1. h-BN [P63/mmc], O on N's site next to O on N's site, at the measured lattice, charge -1, spin 1/2, about C1 symmetry, nucleus: B with 2 N at 1.45 to 1.48 Å and 1 B at 1.63 Å, 1.63 Å from the atom with the most spin: DFT-HSE06 (remark: in a test radical the isotropic part was over 25% off the all-electron value) principal ¹¹B hyperfine coupling constant of smallest magnitude -6.38 MHz, boron-11 HFC principal value (second largest in magnitude) -9.39 MHz, largest-magnitude principal value of A(¹¹B) 42.7 MHz, core contribution to A_iso(¹¹B) -19.3 MHz